{"compound": "Mg4Pd3In", "space_group": "P4/mmm", "system": "in the Mg4Ag3In lattice", "method": "PBEsol", "density of states within about 0.2 eV of the Fermi level [states/eV per atom]": 0.381}
{"compound": "Si3C", "space_group": "P-4m2", "system": "biaxial ε∥ = +1.6%, (001) plane", "method": "PBEsol+D3(BJ)", "density of states within about 0.2 eV of the Fermi level [states/eV per atom]": 0.132, "Drude plasma energy (mean over directions) [eV]": 1.748, "Drude plasma energy (in the basal plane) [eV]": 1.902, "resistivity times mean free path, ρλ (mean over directions) [10⁻¹⁶ Ω m²]": 78.79, "resistivity times mean free path, ρλ (in the basal plane) [10⁻¹⁶ Ω m²]": 67.50, "resistivity times mean free path, ρλ (along c) [10⁻¹⁶ Ω m²]": 118.4}
{"compound": "La2MnO4", "space_group": "I4/mmm", "method": "PBEsol", "remark": "not the ground state", "density of states within about 0.2 eV of the Fermi level [states/eV per atom]": 0.404, "spin polarisation near the Fermi level [%]": -61.15, "shear modulus (Hill average) [GPa]": 58.72, "Young's modulus (Hill average) [GPa]": 152.3, "elastic constant C11 [GPa]": 201.8, "elastic constant C12 [GPa]": 68.58}
{"compound": "Ca2AuNi2", "space_group": "Immm", "method": "AM05", "density of states within about 0.2 eV of the Fermi level [states/eV per atom]": 0.511}